Calculated properties

Within HSE06 on r2SCAN geometries, a Zn atom (bonded to 4 O; 3.17 Å from the defect) at an O vacancy holding one H (charge -1; as H on metal; the missing O was bonded to 3 Ga; nearest metals Ga at 1.8 Å, Ga at 1.9 Å, Ga at 2.3 Å, Zn at 3.1 Å and Zn at 3.2 Å) in amorphous gallium-zinc oxide (1:1 Ga:Zn) (remark: such values missed their lab check; a learned potential made the glass; metals trap two of the electrons, and in HSE06 such forms are almost never as stable as charge +1) is found to have a QCC C_Q for Zn-67 of -22.5 MHz.
the reaction SiH2F2* → SiH2F* + F* on Mo(110) was studied in RPBE//rev-vdW-DF2 (remark: it probably has a faster way to split), where its transition-state energy relative to the adsorbed reactant equals 0.50 eV and its saddle-point energy with respect to the gaseous reactant equals -0.93 eV.
Within transition-state theory on ωB97M-V//r2SCAN+rVV10, the reaction C3H7Cl2Si* + H2 → C3H8Cl2Si + H* at a full inhibitor layer of trichloro(propyl)silane (bound by Si(nPr)Cl3 + H* → SiC3H7Cl2* + HCl; 2.7 per nm²) on non-crystalline Al2O3 with 7.2 surface OH groups per square nanometer (1.11 nm² supercell, gas pressure 10 Pa) (remark: r2SCAN+rVV10 missed its lab check on layers' densities and losses; a higher saddle may lie on the way; one patch of a glass that a learned potential made; other bonds change too; the slab has a lower form) is found to have an Arrhenius Ea of the reaction from the adsorbed state at 250 °C of 2.16 eV, a log10 of the first-order rate constant for reaction of the adsorbed species, in s⁻¹, at 250 °C of -10.7, a log10 kr (reverse reaction, kr in s⁻¹) at 250 °C of 5.1 and a log10 of the reactive sticking probability at 250 °C of -22.9.
gaseous AlCl(OSiH3) (name: chloro(siloxo)aluminium) was studied in ωB97M-V without VV10//ωB97X-D3(BJ) (remark: not checked against measurements), where its isotropic static electronic polarizability equals 11.3 Å3.
a gas-phase ligand-exchange intermediate (reactants TiCl4 + AlH(CH3)2, products TiHCl3 + Al(CH3)2Cl) (singlet spin state, old bonds retained alongside the new) was studied in r2SCAN-D4//ωB97X-D3(BJ) (remark: not checked against measurements), where its enthalpy minus the summed enthalpies of the isolated reactants, all at 298 K equals -83.3 kJ/mol.
Within LAK on r2SCAN geometries, a Zn atom (bonded to 4 O at 1.97 to 2.06 Å) in amorphous In-Ga-Zn-O (In:Ga:Zn = 5:1:3) (pristine structure from quench run 3) (remark: such values missed their lab check; a learned potential made the glass) is found to have a QCC C_Q for Zn-67 of 11.6 MHz.
An O atom (bonded to 1 In, 1 Ga and 1 Zn; 2.76 Å from the defect) at interstitial H (charge -1; as H on metal; nearest metals Zn at 1.6 Å, Zn at 1.7 Å, In at 2.3 Å, Ga at 3.3 Å and Zn at 3.5 Å) in InGaZnO4 (amorphous, low density, 5.53 g/cm³) was studied in HSE06 on r2SCAN geometries (remark: such values missed their lab check; a learned potential made the glass; usually not the lowest form at this charge), where its ¹⁷O quadrupolar coupling constant C_Q equals 6.00 MHz.
A freestanding (111) thin film (t = 0.88 nm) of Rh [#225] (number of atomic layers N = 4) was studied in r²SCAN (remark: its moments are unsure), where its electronic density of states at the Fermi energy, N(EF) equals 1.46 states/(eV atom).
Cl_O in amorphous In-Ga-Zn-O (In:Ga:Zn = 3:1:1) (4-fold O site, pre-defect In–O distances 2.10/2.18/2.23/2.40 Å) was studied in HISS (remark: a learned potential made the glass; not checked against measurements; one site in one model), where its O vacancy filling energy relative to ½Cl2 (q = 0 empty, q = +1 filled, EF at the CBM, negative if exothermic) equals -2.53 eV and its O vacancy filling energy relative to ½Cl2 (q = +2 empty, q = +1 filled, EF at the CBM, negative if exothermic) equals -2.72 eV.
the gas-phase dissociation GeMe(NH2)⁻ → Ge(NH2)⁻ + CH3 was studied in ωB97M-V//ωB97X-D3(BJ) (remark: not checked against measurements; more diffuse functions might bind the anion more; the ion is at best metastable), where its D(0 K) equals 2.50 eV.
Interstitial Ni in GeAsSe [Pnna] (with the pure elements as reservoirs) was studied in r2SCAN+rVV10 with HSE06 band edges (remark: a lower state may be missing; not checked against measurements), where its ΔHf (EF = E_VBM + Eg/2) equals 0.82 eV and its equilibrium charge state for a mid-gap Fermi level equals 0.00 e.
Within scalar-relativistic r2SCAN, a neutral Nb atom interacting with a neutral In atom in vacuum (for the lowest state found, signed by the polarity of the indium end) is found to have a permanent dipole moment (PDM) at R = 0.8 Å of -4.59 D, a permanent dipole moment (PDM) at R = 0.9 Å of -5.06 D, a permanent dipole moment (PDM) at R = 1 Å of -5.58 D, a permanent dipole moment (PDM) at R = 1.1 Å of -5.87 D, a permanent dipole moment (PDM) at R = 1.2 Å of -5.66 D and a permanent dipole moment (PDM) at R = 1.3 Å of -6.10 D.